Formula & Symmetry & Theory & Result \\
\hline
HfZn3 & R-3m & r²SCAN & color coordinate L* 79; redness (a*) 0.00; CIE b* 9; C* value in CIELAB color space 9 \\
Y2InC & R-3m & r²SCAN & density of electronic states at ε_F 0.56 per eV per atom \\
Pd3InSb8 & R-3 & r2SCAN+rVV10 & C_abs/V of a small sphere in water (400–700 nm) 11 μm²/μm³; C_abs/V of a small sphere in water (700–1350 nm) 3.6 μm²/μm³ \\
NpOBr & R-3m & r2SCAN+rVV10 shifted to the HSE06 gap & zero-frequency electronic refractive index 2.20; ion-clamped dielectric constant 4.84; n(589 nm) 2.44; long-wavelength refractive-index anisotropy 0.135; birefringence (λ = 589 nm) 0.354; lowest photon energy with direct absorption coefficient α_dir ≥ 1 μm⁻¹ 2.33 eV \\
Ba2MgAgZn2 & Ibam & r²SCAN & ω_p 2.68 eV; rms band velocity at the Fermi level 3.40 ×10⁵ m/s; ρ_0 × λ 24.9 ×10⁻¹⁶ Ω m²; minimum unscreened plasma frequency 1.96 eV; max. plasma freq. 3.06 eV; product of bulk resistivity and mean free path (ρ_0λ) along the optimal axis 19.5 ×10⁻¹⁶ Ω m² \\
NaTlMoBr6 & P-31c & HSE & calculated direct gap E_g^dir 1.18 eV \\
Cs5NpSe6 & C2/m & r2SCAN+rVV10 & V/N 40.2 A^3/atom \\
Rb3TeS2 & P-62m & HSE & calculated direct gap E_g^dir 1.78 eV; calculated E_g^SOC 1.03 eV; calculated minimum vertical band gap in the presence of SOC 1.79 eV \\
β-VO(PO4) & Pnma & r²SCAN & C11 59.1 GPa; C12 35.5 GPa; C13 20.6 GPa; C22 251 GPa; C23 32.7 GPa; C33 60.6 GPa \\
PaPuS3 & Pnma & HSE & calculated E_gap 0.00 eV \\
Ca2Sb & I4/mmm & r2SCAN+rVV10 & closest Ca–Sb contact distance 3.15 Å \\
ScZr2 & P6/mmm & r²SCAN & Re(ε) at 633 nm 5.7; imaginary part of the dielectric function at 633 nm 22 \\